tetragonal Hf4NiSi (P4/mcc) was studied in DFT-r2SCAN (remark: the magnetic order is undecided), where its largest local moment equals 0.05 μ_B, its Js equals 0.05 T and its absolute value of the spin polarization at EF equals 9 %.
tetragonal Ga2SiTe (P-4m2) was studied in DFT-HSE06, where its calculated smallest direct gap equals 1.67 eV, its density equals 4.73 g/cm³ and its energy relative to competing phases equals 40 meV per atom.
Within r2SCAN+rVV10, chalcopyrite AgAlS2 is found to have a calculated band gap of 2.5 eV. In the lab, AgAlS2 (I-42d) shows a band gap of 3.13 eV (chalcopyrite).
Within r2SCAN+rVV10, rhombohedral HgAsP (R3m) is found to have a B0 of 30 GPa.
tetragonal rutile SnO2 was studied in DFT-r2SCAN, where its density equals 6.90 g/cm³, its energy relative to competing phases equals -514 meV per atom and its atomisation energy per atom equals 4.85 eV per atom. As measured, it has a density of 6950 kg/m³ (tetragonal, 293 K) and a cohesive energy of 4.76 eV per atom (heats of formation).
the tetragonal In4GeSb2Te (211) surface (I-42m) was studied in DFT-PBEsol, where its surface energy σ equals 0.5 J/m2.
perovskite GdVO3 was studied in r2SCAN+U, where its largest local moment equals 6.84 μ_B, its Js equals 1.01 T and its energy gain of the FM state over the most stable alternative spin configuration equals -17 meV per magnetic atom.
the tetragonal Sc2Au2Sn (101) surface (P4/mbm) was studied in DFT-r2SCAN, where its surface energy σ equals 1.3 J/m2.
rhombohedral Bi6NbO12 (R-3) was studied in r2SCAN, harmonic, where its r2SCAN-calculated lowest optical vibrational frequency at Γ (minus sign for imaginary modes) equals 67 1/cm, its highest zone-centre mode frequency from r²SCAN, neglecting LO–TO splitting equals 743 1/cm, its r2SCAN minimum phonon frequency ω_min over cell-doubling modes (< 0 if imaginary) equals -27 1/cm, its r²SCAN minimum phonon frequency (negative if imaginary, otherwise set to 0) equals -27 1/cm and its upper limit of the r2SCAN phonon spectrum equals 743 1/cm.
monoclinic LiP (P21/c) was studied in DFT-HSE06, where its calculated band gap equals 1.5 eV.
Within r2SCAN+rVV10, MgGeAs2 (I-42d) is found to have an E_form of -0.3 eV per atom.
Within DFT-r2SCAN, VCo (Pm-3m) is found to have an energy gain of the FM state over the most stable alternative spin configuration of 78 meV per magnetic atom.
Within DFT-r2SCAN, orthorhombic HoFeO3 is found to have a B0 of 198 GPa.
tetragonal ReMnIr6 (P4/mmm) was studied in DFT-r2SCAN, where its density equals 20.45 g/cm³, its energy relative to competing phases equals -16 meV per atom, its atomisation energy per atom equals 6.93 eV per atom and its DOS at the Fermi level equals 0.61 per eV per atom.
Within DFT-r2SCAN, trigonal AlSiCN (P3m1) is found to have a density of 3.24 g/cm³, an energy relative to competing phases of 38 meV per atom and an atomisation energy per atom of 6.09 eV per atom.
Within r2SCAN+rVV10, the (100) surface of AgFe2AlTe4 (I-42m) is found to have a surface energy σ of 0.7 J/m2.